DFT results

β-Ga2O3, P_O, on the O site with 4 Ga neighbours at a mean 2.01 Å, net spin 0 μB at charge +5 and 1 μB at charge +4 by HSE06 hybrid DFT (remark: it has rearranged away from the named sites; the same atoms are lower as another defect; one charge is never the lowest (negative U); an unsure charge correction; from an extrapolated curve; such barriers missed their lab check, and real ones can be far lower) -> classical capture barrier from the configuration-coordinate curves (electron capture at charge +5) 0.06 eV, Marcus capture barrier (electron capture at charge +5) 0.06 eV
4H-SiC, (Cl_C + H_i) complex, on the hexagonal site of C, net spin 1 μB at charge +1 and 0 μB at charge 0, in a metastable form at charge +1 by r2SCAN meta-GGA (remark: depends on the cell's size; such barriers missed their lab check, and real ones can be far lower) -> classical capture barrier from the configuration-coordinate curves (electron capture at charge +1) 0.06 eV, Marcus capture barrier (electron capture at charge +1) 0.01 eV, Marcus capture barrier (hole capture at charge 0) 2.20 eV
α-Al2O3 in R-3c, Te_O, net spin 0 μB at charge +2 and 1 μB at charge +1 by r2SCAN meta-GGA (remark: such barriers missed their lab check, and real ones can be far lower) -> classical capture barrier from the configuration-coordinate curves (electron capture at charge +2) 1.28 eV, Marcus capture barrier (electron capture at charge +2) 1.21 eV, classical capture barrier from the configuration-coordinate curves (hole capture at charge +1) 0.31 eV, Marcus capture barrier (hole capture at charge +1) 0.16 eV
ordered Hf0.5Zr0.5O2 in Pc, (V_O + V_Zr) complex, on the O site with 1 Hf + 2 Zr neighbours at a mean 2.11 Å, net spin 1 μB at charge +1 and 0 μB at charge 0, in a metastable form at charge +1 by DD-r2SCAN (remark: the carrier changes its orbital on the way; such barriers missed their lab check, and real ones can be far lower) -> classical capture barrier from the configuration-coordinate curves (electron capture at charge +1) 2.19 eV, Marcus capture barrier (electron capture at charge +1) 2.45 eV
monoclinic HfO2 in P21/c, S on O's site next to a vacancy of O, on the O site with 3 Hf neighbours at a mean 2.08 Å and the O site with 3 Hf neighbours at a mean 2.08 Å, net spin 0 μB at charge 0 and 1 μB at charge -1, in a metastable form at charge 0 by r2SCAN meta-GGA (remark: one charge is never the lowest (negative U); from an extrapolated curve; such barriers missed their lab check, and real ones can be far lower) -> classical capture barrier from the configuration-coordinate curves (electron capture at charge 0) 0.14 eV, Marcus capture barrier (electron capture at charge 0) 0.15 eV
InGaZnO4 (indium gallium zinc oxide) in P2/m, (Mg_Zn + N_O) complex, with its cations ordered, on the O site with 2 Ga + 2 Zn neighbours at a mean 2.03 Å, net spin 1 μB at charge 0 and 0 μB at charge -1 by r2SCAN meta-GGA (remark: the pair isn't bound at some charges; such barriers missed their lab check, and real ones can be far lower) -> classical capture barrier from the configuration-coordinate curves (electron capture at charge 0) 0.06 eV, Marcus capture barrier (electron capture at charge 0) 0.04 eV, Marcus capture barrier (hole capture at charge -1) 0.01 eV
diamond cubic Si in Fd-3m, Sn on Si's site next to interstitial C, net spin 1 μB at charge +1 and 0 μB at charge 0 by r2SCAN meta-GGA (remark: from an extrapolated curve; such barriers missed their lab check, and real ones can be far lower) -> classical capture barrier from the configuration-coordinate curves (electron capture at charge +1) 0.91 eV, classical capture barrier from the configuration-coordinate curves (hole capture at charge 0) 0.01 eV
wurtzite AlN in P63mc, Ga on Al's site next to a vacancy of Al, net spin 2 μB at charge +1 and 3 μB at charge 0 by HISS (remark: may be a broken-symmetry spin state; the carrier changes its orbital on the way; such barriers missed their lab check, and real ones can be far lower) -> classical capture barrier from the configuration-coordinate curves (hole capture at charge 0) 0.26 eV, Marcus capture barrier (hole capture at charge 0) 0.37 eV